First-principles data

compound, space group, method, result
Pd5Sn2, Ibam, r²SCAN, number of electrons in occupied 4d states per Pd atom 9.4; Pd 4d-band center vs. EF (occupied states) -2.98 eV; number of electrons in occupied 5s states per Sn atom 1.4; Sn 5s-band center vs. EF (occupied states) -8.09 eV; number of electrons in occupied 5p states per Sn atom 2.5; Sn 5p-band center vs. EF (occupied states) -3.92 eV
K2VPN4, I-4, HSE, calculated minimum direct band gap 2.67 eV; bandgap calculated with spin–orbit coupling (SOC) 2.48 eV
CdCoPuO6, P-31c, r2SCAN+U, electron DOS mass mde 15 m0; CB effective density of states at 300 K 1.4e+21 per cm³; energy offset of the next same-spin conduction band 0.02 eV; hole effective mass mp* 2.7 m0; hole density-of-states effective mass 4.5 m0; NV (300 K) 2.4e+20 per cm³
Mg5Ta3N8, R-3m, r²SCAN, free-carrier plasma energy without interband screening 3.33 eV; lowest unscreened intraband plasma energy over electric-field directions 2.70 eV; ħω of the lowest plasmon 1.27 eV; extent of the optically clear region above the plasmon energy 0.25 eV; solar absorptance at zero transmittance 69 %; visible light transmittance of a 10 nm film 78 %